Computed values

rhombohedral Bi₂Te₃, interstitial iron atom (Feᵢ) by r²SCAN+rVV10 (remark: a lower state may be missing) → unpaired-electron count n_unp at a net charge of +3 5, unpaired-electron count n_unp at a net charge of +2 4, unpaired-electron count n_unp at a net charge of +1 3, local magnetic moment on the Fe atom in charge state +3, within its PAW sphere 3.47 Bohr magnetons, local magnetic moment on the Fe atom in charge state +2, within its PAW sphere 3.35 Bohr magnetons, local magnetic moment on the Fe atom in charge state +1, within its PAW sphere 2.90 Bohr magnetons
diffusion of subsurface H toward the Pd(111) surface, H adlayer at 10.1 at./nm² (6 at./cell), only the most weakly held atom starting below the surface, from its energetically preferred site within a depth of 2.15 Å to its preferred surface site by r²SCAN+rVV10 on rescaled rev-vdW-DF2 geometries (remark: not checked against measurements) → overall activation barrier Ea (not ZPE-corrected) 0.03 eV
bare InAs(110) surface, etch step *AsH2 + *AsH → *As + AsH3(g) (AsH3 forming from AsH2 and a neighbouring AsH; once the site has reacted with 3 HBr), 1.57 nm² surface cell by transition-state theory on r²SCAN+rVV10 (remark: not checked against measurements; a higher saddle may lie on the way; the initial surface may have a lower form) → base-10 logarithm of the rate constant over the barrier, in s⁻¹, at 25 °C -7.9, base-10 logarithm of the rate constant over the barrier, in s⁻¹, at 250 °C 1.3, base-10 logarithm of the rate constant over the barrier, in s⁻¹, at 600 °C 6.3
Si(100)-(2×1) with the dangling bond of every dimer atom saturated by one Cl, Hf atom (in C13H17HfO; bonded to O and 10 C, and to Cl of the surface) of reacted Hf(MeCp)2Me(OMe) (split into C13H17ClHfO (with Cl from the slab, with no bond to the surface) and CH3 (on Si)), adsorption density 0.42 nm⁻² by r²SCAN+rVV10 (remark: other products may be lower) → bonded Hf–O distance 1.94 Å, d_min(Hf–C) 2.47 Å, largest bond length d(Hf–C) 2.58 Å, length of the Hf-Cl bond to the substrate 2.43 Å, height above the topmost non-hydrogen atom of the adsorbate-free surface 4.1 Å